hexagonal-diamond Ge, substitutional N impurity, 1 in every 48 substituted by GFN1-xTB (tight binding) -> calculated energy of the lowest unoccupied state relative to the highest occupied state 0.000 eV
Ga4Al3P3As4 (R3m, rhombohedral), neutral P self-interstitial, simulation box of 42 atoms by HSE06 -> calculated energy of the lowest unoccupied state relative to the highest occupied state 0.000 eV
Sn7Ge6Si3 (Pm, monoclinic), neutral Ge monovacancy (site 4 of 6), simulation box of 32 atoms by PBEsol -> calculated energy of the lowest unoccupied state relative to the highest occupied state 0.000 eV
Mg3Pb4S3Se4 (Cm, monoclinic), substitutional Sb impurity at the Se site (site 4 of 4), 1 in every 12 substituted by r2SCANh -> calculated energy of the lowest unoccupied state relative to the highest occupied state 0.000 eV
TlIO4 (I41/a) by PBEsol -> calculated energy of the lowest unoccupied state relative to the highest occupied state 1.637 eV
Nb3Al2C (P4132, cubic) by r2SCAN+rVV10 -> calculated energy of the lowest unoccupied state relative to the highest occupied state 0.000 eV
CaPdBN (P4/nmm, tetragonal) by rVV10 -> calculated energy of the lowest unoccupied state relative to the highest occupied state 0.000 eV
In8P5As3 (P3m1, trigonal) by LDA -> calculated energy of the lowest unoccupied state relative to the highest occupied state 0.000 eV
chalcopyrite-type ZnSnP2, substitutional Bi impurity at the P site, doped with 25% bismuth by WC -> calculated energy of the lowest unoccupied state relative to the highest occupied state 0.130 eV
TlCl (Fm-3m, cubic), substitutional Mg impurity at the Tl site, 1 in every 16 substituted by RS-DDH -> calculated energy of the lowest unoccupied state relative to the highest occupied state 0.000 eV
laitakarite (Bi4Se3) (R-3m, rhombohedral), substitutional Fe impurity at the Bi site (3-fold site), doped with 25% iron by r2SCAN+rVV10 (remark: doubtful: the moment doesn't fit the electron count, so bands are partly filled on this k-mesh) -> calculated energy of the lowest unoccupied state relative to the highest occupied state 0.000 eV
β-B3Si, substitutional Ni impurity at the Si site (site 1 of 2), 1 in every 8 substituted by SOGGA11 (remark: doubtful: the moment doesn't fit the electron count, so bands are partly filled on this k-mesh) -> calculated energy of the lowest unoccupied state relative to the highest occupied state 0.000 eV